Calculated properties

LaPtGa2 (Cmcm) | DFT-r2SCAN | elastic constant C11 144 GPa | elastic constant C12 79.7 GPa | elastic constant C13 61.6 GPa | elastic constant C22 166 GPa | elastic constant C23 84.7 GPa | elastic constant C33 151 GPa
Ni6ZnP (R-3m) | DFT-r2SCAN | color coordinate L* 78 | a* 0.00 | colour coordinate b* 2 | CIELAB chroma 2
Li2RaSe2 (I4/mmm) | DFT-r2SCAN | distance between the nearest lithium and selenium atoms 2.58 Å | distance between the nearest radium and selenium atoms 3.54 Å
LaZn2Ge2 (I4/mmm) | DFT-r2SCAN | mean Bader charge on lanthanum atoms 1.46 e | mean Bader charge on zinc atoms 0.14 e | mean Bader charge on germanium atoms -0.87 e
MgHf5 (P-62m) | DFT-r2SCAN | Bader volume averaged over Mg sites 6.3 Å3 | Bader volume averaged over Hf sites 25.2 Å3
Sn4SbAsTe2 (P2/m) | r2SCAN+rVV10 | absorptive part of the interband relative permittivity at 0.5 eV 27 | absorptive part of the interband relative permittivity at 0.75 eV 6.5 | absorptive part of the interband relative permittivity at 1 eV 9.0 | absorptive part of the interband relative permittivity at 1.25 eV 41 | absorptive part of the interband relative permittivity at 1.5 eV 73 | absorptive part of the interband relative permittivity at 2 eV 29
Sc8RhZn2 (C2/m) | DFT-r2SCAN | net magnetization 0.074 T | degree of spin polarisation at the Fermi energy 6 %
FeRhPd2 (P4mm) | DFT-r2SCAN | bare plasma frequency ωpl 6.09 eV | vF,rms 5.88 ×10⁵ m/s | ρ0 × λ 8.84 ×10⁻¹⁶ Ω m² | minimum unscreened plasma frequency 4.73 eV | maximum Drude plasma frequency 6.67 eV | best-axis ρλ 7.04 ×10⁻¹⁶ Ω m²
Cu3V4Se8 (Cm) | DFT-r2SCAN | ρλ along the worst axis 280 ×10⁻¹⁶ Ω m² | degree of transport spin polarisation -4 %
ZrPdZn (Immm) | DFT-r2SCAN | reflectance at 450 nm 56 % | reflectance at 550 nm 57 % | reflectance at 633 nm 61 % | reflectance at 650 nm 61 %
Ag2InCl5 (Cm) | DFT-HSE06 | computed band gap 2.9 eV
SnNb(PO4)2 (C2/m) | DFT-r2SCAN | unsigned on-site spin magnetic moment (Nb, w/ SOC) 0.45 μ_B
Zr3Co6Ge2 (Im-3m) | DFT-r2SCAN | formation energy per atom -0.4 eV atom⁻¹
Rb2LaNb2O7 (Cmcm) | DFT-r2SCAN | absorptive part of the interband relative permittivity at 0.5 eV 0.08 | absorptive part of the interband relative permittivity at 0.75 eV 0.78 | absorptive part of the interband relative permittivity at 1 eV 0.93 | absorptive part of the interband relative permittivity at 1.25 eV 0.75 | absorptive part of the interband relative permittivity at 1.5 eV 0.65 | absorptive part of the interband relative permittivity at 2 eV 0.41
Cu2Au12Zn5 (C2/m) | DFT-r2SCAN | EFG tensor eigenvalue Vzz for Cu 1.53 ×10²¹ V/m² | ηQ(Cu) 0.26 | Cu NQCC (absolute value) 8.15 MHz | highest ν_NQR(Cu) 4.12 MHz
AgGaCr2O8·2H2O (P-1) | DFT-r2SCAN | average volume per atom 10 Å³/atom